First-principles data

Within DD-RSH-CAM with spin-orbit coupling, HfSnO₄ (Cmmm) is found to have a calculated energy gap of 5.41 eV. ScRuSb (P4₂/mmc) was studied in HSE, where its calculated energy gap equals 0.00 eV. Rb3KTe4 (Pbam) was studied in HSE, where its calculated energy gap equals 0.89 eV. TlYO₃ (P6₃cm) was studied in G0W0 with spin-orbit coupling, where its calculated energy gap equals 2.47 eV. AlAs₃Te₆ (Cm) was studied in HSEsol, where its calculated energy gap equals 0.69 eV. Within HSE, Sr₁₁GaBi₆Sb₃ (Iba2) is found to have a calculated energy gap of 0.99 eV. EuTa₂WS₆ (Amm2) was studied in HSE, where its calculated energy gap equals 1.57 eV. Within HSEsol, SnTe (P6₃mc) is found to have a calculated energy gap of 0.20 eV. In experiments on SnTe (NaCl type, Fm-3m), the band gap is 0.18 eV (300 K). BaGaON (Pbca) was studied in HSE, where its calculated energy gap equals 3.47 eV. Within HSE, BaLa₂MnS₅ (I4/mcm) is found to have a calculated energy gap of 2.26 eV. Within r²SCAN, Fe₈Al₁₈Si₅ (R3̄) is found to have a calculated energy gap of 0.19 eV. Within r²SCAN+rVV10, ZnInNS (R3m) is found to have a calculated energy gap of 0.23 eV. Within rev-vdW-DF2, Ca₅BiO₅ (P4/mmm) is found to have a calculated energy gap of 0.00 eV. LaGaN₂ (P2₁2₁2₁) was studied in HSE, where its calculated energy gap equals 3.17 eV. Within G0W0 with spin-orbit coupling, ScGaRh₂O₆ (R3) is found to have a calculated energy gap of 3.01 eV. Within HSE, half-Heusler TaCoSn is found to have a calculated energy gap of 1.53 eV.